First-principles data

AsMn$_{2}$SbO$_{6}$ [R3m], (0001)-plane biaxial strain: -1.5%; DFT (PBE); net spin moment: 0.80 μB/atom
ordered Mg$_{0.5}$Hg$_{0.5}$Se [R3m]; DFT (PBE) (remark: without LO-TO splitting); highest-frequency Γ mode without LO–TO splitting: 258 cm-1
ordered Ga$_{0.2}$Al$_{0.8}$P [R3m]; DFT (LDA); computed minimum direct band gap: 2.110 eV
vacancy-ordered double perovskite K2PtBr6 [Fm-3m]; DFT (LDA); lowest q = 0 optical phonon frequency ν$_{opt}$ (minus sign if imaginary): -35.56 cm-1; birefringence (n$_{e}$ − n$_{o}$): 0.000
ordered Cd$_{0.5}$Zn$_{0.5}$Te [P3m1]; DFT (r2SCAN); orientationally averaged effective hole mass (harmonic average): 0.261 m₀
ordered CdSn$_{0.5}$Ge$_{0.5}$O$_{3}$ [R3]; MACE-MPA-0+D3(BJ) (machine-learned potential); E$_{form}$: -1.61 eV atom⁻¹
rhodium silicide (RhSi) [P2$_{1}$/c], (100)-plane biaxial strain: -1%; DFT (r2SCAN); computed band-gap energy: 0.00 eV
ordered ZnS$_{0.6}$Te$_{0.4}$ [R3m]; DFT (PBE) (remark: doubtful: the gap is so narrow that the bands may be inverted); orientationally averaged effective hole mass (harmonic average): 0.208 m₀
HfBaO$_{2}$S [P4/mmm]; SevenNet-0 (machine-learned potential); lowest q = 0 optical phonon frequency ν$_{opt}$ (minus sign if imaginary): -77.11 cm-1
PbSrSi$_{2}$O$_{6}$ [P4/mmm]; DFT (PBE); CBM effective mass: 0.29 m₀
NiRbSbO$_{4}$ [R$\bar{3}$]; DFT (r2SCAN); net spin moment: 0.00 μB/atom
ordered CdSe$_{0.5}$Te$_{0.5}$ [P3m1], (0001)-plane biaxial strain: +0.8%; hybrid DFT (HSE06); computed band-gap energy: 1.16 eV
yttrium scandium nitride (YSc$_{2}$N$_{3}$) [P$\bar{3}$m1], under uniaxial strain of -1% in the [0001] direction; DFT (r2SCAN); lowest q = 0 optical phonon frequency ν$_{opt}$ (minus sign if imaginary): 152.3 cm-1
CsSbF$_{6}$ [R$\bar{3}$]; PBE+D3(BJ); CBM effective mass: 0.83 m₀
La3YO6 [Cm], -2% biaxial strain in the (001) plane; PET-OMat-S (machine-learned potential); V/N: 15.4 Å^3/atom
tungsten sulfide (WS$_{2}$), nanosheet, isotropic in-plane strain of -1%; hybrid DFT (HSE06); computed band-gap energy: 2.56 eV